Ag2AuMg3 (P-3m1, No. 164) by r2SCAN -> shortest Mg–Ag bond length 2.81 Å, shortest Mg–Au bond length 2.83 Å
CrMnCoGe (F-43m) by r2SCAN -> ε″ (interband, 3 eV) 20, ε″ (interband, 5 eV) 9.7
C7H14NNaO9P2 (P-1, No. 2) by r2SCAN+rVV10 -> electron density-of-states effective mass 10 m_0, NC (300 K) 8.3e+20 cm^-3, splitting between the lowest and second-lowest conduction bands 0.04 eV, hole effective mass mh* 11 m_0, m*_DOS,h 10 m_0, effective valence band density of states (300 K) 8.2e+20 cm^-3
RaTaF7 (P21/m) by r2SCAN -> 5d-projected electron count per Ta site in the occupied bands 2.0, barycentre of the filled part of the Ta 5d band referenced to the valence band edge Ev -3.35 eV, 2p-projected electron count per F site in the occupied bands 5.6, barycentre of the filled part of the F 2p band referenced to the valence band edge Ev -1.65 eV